a free-standing (001) film of 6 cation layers cut from polar orthorhombic (Pca21) Hf0.5Zr0.5O2, polar axis c, Hf and Zr in alternate planes, at -3% biaxial strain, with 1 × (OH⁻ added on the positive face and H⁺ added on the negative face) per 25 Å² cell
functional: r2SCAN+rVV10
remark: not checked against measurements
surface energy γ (mean of both faces, relative to the equally strained crystal and free H2O at 0 K): 1.49 J/m2
energy relative to the bulk monoclinic (P21/c) phase without strain and free H2O at 0 K: 521.5 meV per cation
total energy of the uncleaved crystal at matching strain relative to that of undeformed monoclinic bulk (space group P21/c): 136.7 meV per cation

free-standing (112) slab of tetragonal (P42/nmc) HfO<sub>2</sub> with 8 cation layers, Miller indices referred to a 3.6 × 3.6 × 5.2 Å cell, 1 NH<sub>3</sub> adsorbed per 36 Å² surface cell on each side
functional: LDA on r2SCAN+rVV10 geometries
remark: not checked against measurements; it may have no barrier to the lower form; only metastable
surface energy γ (mean of both faces, relative to the crystal and free NH3 at 0 K): 1.09 J/m2
relative energy ΔE taking the bulk m-phase (P21/c) and isolated NH<sub>3</sub> at 0 K as zero: 422.6 meV per cation
[E(slab + n NH<sub>3</sub>) − E(bare slab) − n E(NH<sub>3</sub>)]/n: -1.877 eV

slab model of the antipolar orthorhombic Pbca ZrO<sub>2</sub> (001) surface (free-standing, 6 cation layers), hkl for a 10.1 × 5.3 × 5.1 Å cell, ε<sub>biax</sub> = +1.5%, bare
functional: r2SCAN+rVV10
remark: not checked against measurements
surface energy γ (mean of both faces, relative to the equally strained crystal): 1.97 J/m2
energy relative to the unstrained bulk monoclinic (P21/c) phase: 601.5 meV per cation
total energy of the uncleaved crystal at matching strain relative to that of undeformed monoclinic bulk (space group P21/c): 43.2 meV per cation
magnitude of the vacuum-level step across the film: 0.00 eV